Simulation summary

| crystal | symmetry | system | measured | functional | remark | result |
|---|---|---|---|---|---|---|
| tetragonal VIr2Zn(110) | P4/mmm | 3.9 Å film | - | r2SCAN | - | surface energy 2.58 J/m2 |
| tetragonal AcZnAsO(101) | P4/nmm | 7.6 Å film | - | BEEF-vdW | doubtful: it includes the strain energy of another functional's geometry | surface energy 0.77 J/m2 |
| monoclinic Cu2Te | C2/m | Bi on the Te site (Bi_{Te}), 1 in 8 | - | GAM | - | density of states within about 0.4 eV of the Fermi level 0.249 states/eV per atom |
| monoclinic NiS2 | P21/c | freestanding sheet, 2 layers | - | LDA | - | ionization energy 5.23 eV |
| MgTaGe | - | (001) film, about 14 Å thick (on the ordered crystal's own axes), with In for the outermost Mg | - | r2SCAN | - | density of states within about 0.2 eV of the Fermi level 0.551 states/eV per atom |
| trigonal TiNb3C2As2(11-20) | P3m1 | 4.9 Å film | - | PBEsol | - | density of states within about 0.2 eV of the Fermi level 0.558 states/eV per atom |
| α-cristobalite GeO2 | P41212 | - | GeO2 (phase not stated): formation enthalpy = -131.7 kcal/mol (298 K) | PBEsol | - | formation energy -1.70 eV/atom |
| tetragonal Nb7Mo(100) | I4/mmm | 11.5 Å film | - | PBEsol | - | work function 4.62 eV |
| Pt4Cu5Ge | P-1 | neutral Pt vacancy (next to 7 Cu, 2 Ge and 3 Pt), 30-atom cell | - | vdW-DF3-opt1 | - | density of states within about 0.4 eV of the Fermi level 0.346 states/eV per atom |
| KLiMnCl6 | P312 | - | - | EV93 | - | net magnetic moment 0.33 μB/atom |
| IrRh2In3 | - | (010) film, about 13 Å thick ({110} on the underlying cubic axes) | - | r2SCAN | - | density of states within about 0.2 eV of the Fermi level 0.496 states/eV per atom |
| orthorhombic Mo2Ir3B5 | Imm2 | neutral B vacancy (V_{B}) (site 1 of 3), 50-atom cell, from the pure elements | - | r2SCAN | - | formation energy 1.54 eV |
| orthorhombic MnNi5Ga2 | Fmmm | - | - | LDA | - | density of states within about 0.4 eV of the Fermi level 0.806 states/eV per atom; spin polarisation near the Fermi level 12.42 %; largest spin moment on one atom 3.221 μB |
| rhombohedral CoNi2Al2(10-11) | R-3m | 9.1 Å film | - | r2SCAN | - | net magnetic moment 0.33 μB/atom |
| trigonal InAlBP3(11-20) | P3m1 | 7.4 Å film | - | r2SCAN | - | surface energy 0.47 J/m2 |
| orthorhombic Ti2MoC3(001) | Pnma | 13.7 Å film | - | HSE06 | - | calculated band gap 0.00 eV |
| monoclinic ZrSn3S4Se4 | C2/m | - | - | r2SCAN | - | formation energy -0.71 eV/atom |
| monoclinic Hf2PtS6 | C2/m | - | - | r2SCAN+D3(BJ) | - | formation energy -1.38 eV/atom |
| rhombohedral ScPt3Ga3 | R-3 | - | - | PBEsol | - | volume 16.3 Å³/atom |
| Mg9GaSn2 | P4/mmm | - | - | r2SCAN | - | lattice constant a 4.407 Å; lattice constant c 13.24 Å |
| tetragonal TiAu2(101) | I4/mmm | 15.8 Å film | - | WC | - | net magnetic moment 0.11 μB/atom |
| trigonal TiHf4NbC6 | P3m1 | neutral Nb on the Ti site (Nb_{Ti}), 48-atom cell | - | r2SCAN+SOC | - | density of states within about 0.4 eV of the Fermi level 0.192 states/eV per atom |
| tetragonal Ti4CoBi2(101) | I4/mcm | 8.7 Å film | - | HSEsol | doubtful: it includes the strain energy of another functional's geometry | surface energy 1.73 J/m2 |
| cubic Ba2ScAsO6 | Fm-3m | N on the O site (N_{O}), 1 in 24 | - | r2SCAN | - | lattice constant a 8.019 Å; mean distance from the doped site to its 2 nearest neighbours 2.023 Å; change in volume per atom 0.534 % |
| hexagonal Mn4NiAuN2(11-20) | P-6m2 | 7.0 Å film | - | HSE06 | - | net magnetic moment 1.93 μB/atom |
| orthorhombic LaFe2AlO6(100) | Imm2 | 11.1 Å film | - | r2SCAN | - | largest spin moment on one atom 3.976 μB |
| Na2CS3 | C2/c | neutral S-on-C antisite, 36-atom cell, from the pure elements | - | PBEsol | - | formation energy -0.33 eV |
| tetragonal Ti3Ru2(101) | P4/mmm | 6.0 Å film | - | LDA | - | work function 3.50 eV |
| Pd4NiAl5 | P4/mmm | Fe substituting for Al (site 1 of 3), 1 in 20 | - | r2SCAN+rVV10 | doubtful: it includes the strain energy of another functional's geometry | substitution energy 1.64 eV |
| cubic YScPt2(110) | Fm-3m | 7.1 Å film | - | HSE06 | - | density of states within about 0.2 eV of the Fermi level 0.549 states/eV per atom |
| orthorhombic Au6Ag5In(001) | Immm | 18.2 Å film | - | HSE06 | doubtful: it includes the strain energy of another functional's geometry | surface energy 0.94 J/m2 |
| orthorhombic BaSc2HfO6 | Pmc21 | neutral Sc on the Ba site (Sc_{Ba}), 40-atom cell, from the pure elements | - | PET-OMat-S (machine-learned potential) | - | formation energy -1.13 eV |